Computed values

Calculations on the (101) surface of La6Sn3O2 [Cmmm] with DFT (r2SCAN) yield a work function of 2.83 eV.
With r2SCANh, we obtain for Cu16Zn7BeGe8S32 [P-42m] a formation energy of -0.61 eV/atom.